First-principles data

Compound, Space group, System, Method, Remark, Result
SrIrIn4, Pmma, -, DFT (LDA), -, density of states within about 0.4 eV of the Fermi level 0.284 states/eV per atom
L12 trinickel aluminide, -, "Nb substitutional on Ni, 1 out of 24", DFT-r2SCAN, -, density of states within about 0.4 eV of the Fermi level 0.705 states/eV per atom; spin polarisation near the Fermi level -20.01 %; largest spin moment on one atom 0.355 μB
cubic perovskite strontium ferrate(IV), -, "Ga substitutional on Fe, 1 out of 7", HSEsol, -, density of states within about 0.4 eV of the Fermi level 0.059 states/eV per atom; spin polarisation near the Fermi level 86.90 %; net spin moment of the cell 23 μB; largest spin moment on one atom 3.372 μB
AsC2Hf4Te, P-6m2, -, DFT (LDA), -, density of states within about 0.4 eV of the Fermi level 0.339 states/eV per atom
Ca2MgZn4Ge3, P-4m2, "In substituting for Mg, 1 in 4", DFT-r2SCAN, -, density of states within about 0.4 eV of the Fermi level 0.189 states/eV per atom
PbO2 (lead dioxide), Pnma, "Fe substitutional on Pb, 1 out of 8", DFT-PBEsol, -, density of states within about 0.4 eV of the Fermi level 0.150 states/eV per atom; spin polarisation near the Fermi level -57.89 %; net spin moment of the cell 2.571 μB; largest spin moment on one atom 1.830 μB
Au5Cu3Sn8, P-3m1, -, HISS, -, density of states within about 0.4 eV of the Fermi level 0.286 states/eV per atom
Au5Pd5Sc2, C2/m, "Cd substitutional on Au (next to 4 Au, 6 Pd and 2 Sc), 1 out of 15", DFT-PBEsol, -, density of states within about 0.4 eV of the Fermi level 0.322 states/eV per atom
ordered CaMg0.5Zn0.5Bi2, I-4m2, "neutral Zn on the Bi site (4-fold site), 32-atom simulation cell", r2SCAN+rVV10, doubtful, density of states within about 0.4 eV of the Fermi level 0.248 states/eV per atom
CrMg6S8, Fm-3m, -, DFT-HSE06, -, density of states within about 0.4 eV of the Fermi level 0.288 states/eV per atom; spin polarisation near the Fermi level 43.55 %; largest spin moment on one atom 3.002 μB
Ag2CuSe4Sn, I-4, "Fe substitutional on Cu, 1 out of 4", r2SCAN+rVV10, -, density of states within about 0.4 eV of the Fermi level 0.439 states/eV per atom; spin polarisation near the Fermi level 3.79 %; net spin moment of the cell 4.304 μB; largest spin moment on one atom 3.611 μB
Cu8Mg3Sr, P3m1, "Cd substitutional on Mg (next to 12 Cu and 4 Mg), 1 out of 9", DFT-PBEsol, -, density of states within about 0.4 eV of the Fermi level 0.345 states/eV per atom
CuIn5Ni6, P-6m2, -, BEEF-vdW, -, density of states within about 0.4 eV of the Fermi level 0.597 states/eV per atom
Ag3SnSe3, R-3, -, vdW-DF, -, density of states within about 0.4 eV of the Fermi level 0.334 states/eV per atom
Ga4Pt3Y2Zn, P-4m2, -, r2SCAN+SOC, -, density of states within about 0.4 eV of the Fermi level 0.471 states/eV per atom
Co2Ir3Ru, P-1, -, DFT (LDA), not the ground state, density of states within about 0.4 eV of the Fermi level 1.329 states/eV per atom; spin polarisation near the Fermi level 0.26 %; largest spin moment on one atom 0.457 μB
Mg2Y3, P4/mmm, -, DFT-HSE06, -, density of states within about 0.4 eV of the Fermi level 0.966 states/eV per atom
Sc4Rh2PdZn, R-3m, -, MVS, -, density of states within about 0.4 eV of the Fermi level 0.570 states/eV per atom
Al6TiW, C2/m, -, vdW-DF-cx, -, density of states within about 0.4 eV of the Fermi level 0.306 states/eV per atom
AlB2-type NbB2, P6/mmm, "Au substituting for Nb, 1 in 8", optPBE-vdW, -, density of states within about 0.4 eV of the Fermi level 0.349 states/eV per atom
β1-AlCu3, Fm-3m, "Bi substitutional on Al, with 25% bismuth", r2SCAN+SOC, doubtful, density of states within about 0.4 eV of the Fermi level 0.296 states/eV per atom
Al6CoGa2, P31m, "neutral Ga-site vacancy, 54-atom simulation cell", AM05, -, density of states within about 0.4 eV of the Fermi level 0.353 states/eV per atom
Si4TaW, C2/m, -, r2SCAN-L, -, density of states within about 0.4 eV of the Fermi level 0.242 states/eV per atom
C6Hf2Si3W, P3m1, "neutral C on the Si site (site 2 of 3), 36-atom simulation cell", TASK, -, density of states within about 0.4 eV of the Fermi level 0.166 states/eV per atom
Au3Ba2O6Sr, C2/m, -, r2SCAN+D3(BJ)-ATM, -, density of states within about 0.4 eV of the Fermi level 1.109 states/eV per atom; energy of mixing from BaAuO2 and SrAuO2 in the R-3m structure 1.450 meV/atom
L12 TaCo3, Pm-3m, -, N12, -, density of states within about 0.4 eV of the Fermi level 1.069 states/eV per atom
hcp barium, P63/mmc, "neutral interstitial He atom, 36-atom simulation cell", DFT-PBEsol, -, density of states within about 0.4 eV of the Fermi level 1.646 states/eV per atom
C5Y4, Pbam, "La substitutional on Y (5-fold site), 1 out of 16", DFT-HSE06, "doubtful: the cells may differ in a second way, such as a distortion that only some of them made, so their differences needn't come from the stated change", density of states within about 0.4 eV of the Fermi level 0.245 states/eV per atom
In2Ti5, C2/m, "neutral Ti-site vacancy (site 2 of 3), 28-atom simulation cell", DFT-HSE06, -, density of states within about 0.4 eV of the Fermi level 0.719 states/eV per atom
BiCu4Sn3, Pmm2, -, r2SCAN+SOC, -, density of states within about 0.4 eV of the Fermi level 0.364 states/eV per atom
GaRh2SiY, P4/nmm, "neutral Si-site vacancy, 30-atom simulation cell", HISS, -, density of states within about 0.4 eV of the Fermi level 0.390 states/eV per atom
HfN4Ti2, Cmcm, "neutral Ti-site vacancy, 42-atom simulation cell", DFT (LDA), -, density of states within about 0.4 eV of the Fermi level 0.235 states/eV per atom